| Crystal | Space group | System | Functional | Result |
|---|---|---|---|---|
| tetragonal Ba5Bi2O2 | P4/mmm | - | HSE06 hybrid DFT | calculated largest gap near EF 0.729 eV; calculated HOMO-LUMO gap 0.729 eV |
| VW5N6 | P-6m2 | C substituting for N (site 1 of 3), 1 in 24 | r2SCAN+D3(BJ)-ATM | density of states N(E) averaged over approximately EF ± 0.4 eV 0.465 states/eV per atom |